Computed values

According to PBEsol+D3, monoclinic C10H16N2O3Se4 [C2/c] (with the lattice vectors of C10H16N2O3S4) has a calculated band gap E_g of 2.38 eV. According to HSE, rhombohedral ZnNiCo2Sc4 [R-3m] (uniaxially strained by +4.5% along [1-100]) has a calculated band gap E_g of 0.00 eV.